DFT results

At the GGA-PBEsol level, the band of the Si-H stretch of SiH bonded to four Si (one mode per cell) at the reacting site before the step H* + H* → H2(g) (at an adatom and the nearest rest atom (Si-H and Ge-H)) on otherwise clean Si(111)-2×2 with adatoms (1.5 nm² cell) (remark: not checked against measurements; rough, from few k-points) shows an in-plane infrared intensity I_x + I_y per cell of 0.0 km/mol. At the GGA-PBEsol level, the band of the O-H stretch of weakly hydrogen-bonded OH bonded to Si (the lower in wavenumber of 2 such; 2 modes per cell) at the reacting site before the step O-H* + MoCl5 → O-MoCl4* + HCl on hydroxylated (101) face of α-cristobalite SiO2 with 4.9 OH nm⁻² present as single silanols (1.6 nm² cell) (remark: not checked against measurements) shows an IR intensity per cell with the field normal to the surface of 30 km/mol. At the r²SCAN+rVV10 level, the band of the bend of CH bonded to two C (mixed with the C-C stretch of CH bonded to two C; the 4th highest in wavenumber of 9 such; one mode per cell) at the reacting site after the step O-H* + SiPh(OMe)3 → O-SiPh(OMe)2* + MeOH on hydroxyl-covered (0001) face of alpha-Al2O3 with 15.3 bridged OH groups/nm² (1.4 nm² cell) (remark: not checked against measurements; the product may have lower forms) shows an IR intensity per cell with the field normal to the surface of 4.2 km/mol. At the rev-vdW-DF2 level, the band of the umbrella of CH3 bonded to Si (2 modes per cell) at the reacting site after the step SiMe3(NMe2) → SiMe3* + NMe2* on bare MgO(100) (1.4 nm² cell) (remark: not checked against measurements; the product may have lower forms) shows an IR intensity per cell with the field normal to the surface of 12 km/mol. According to rev-vdW-DF2, the band of the antisymmetric N-H stretch of NH2 bonded to Hf (one mode per cell) at the reacting site before the step N-HfCl2(NH2)* + NH3 → N-HfCl(NH2)2* + HCl (earlier: HfCl4 binds at N-H and loses Cl as HCl, then NH3 replaces the grafted group's Cl with NH2, releasing HCl) on β-Si3N4(0001) with 6.0 NH2 and 6.0 NH per nm² (1.5 nm² cell) (remark: not checked against measurements) has an IR intensity per cell with the field normal to the surface of 0.1 km/mol. At the GGA-PBEsol level, the band of the O-H stretch of weakly hydrogen-bonded OH bonded to three La (the lower in wavenumber of 2 such; one mode per cell) at the reacting site before the step O-H* + MoO2Cl2 → O-MoO2Cl* + HCl on (0001)-oriented hexagonal La2O3 with a hydroxylated surface (OH coverage: 10.0 nm⁻²) (1.2 nm² cell) (remark: not checked against measurements; one of several forms of this termination) shows an IR intensity per cell with the field normal to the surface of 4.6 km/mol. According to GGA-PBEsol, the band of the rock of PH2 bonded to Ge (one mode per cell) at the reacting site after the step PH3(g) → PH2* + H* (at the two atoms of one dimer (bare Ge and bare Ge)) on clean, 2×1-reconstructed (001) face of germanium (2.6 nm² cell) (remark: not checked against measurements; the product may have lower forms) has an IR intensity per cell with the field normal to the surface of 1.4 km/mol. At the rev-vdW-DF2 level, the band of the up-and-down vibration of H bonded to three Mo (mixed with the in-plane vibration of H bonded to three Mo; one mode per cell) at the reacting site after the step NH3 → NH2* + H* (NH3 dissociates at a bond to H) on θ_O = 0.5 ML on Mo(110), threefold hollow sites, (2×1) (1.1 nm² cell) (remark: not checked against measurements; the product may have lower forms) shows an IR intensity per cell with the field normal to the surface of 0.9 km/mol.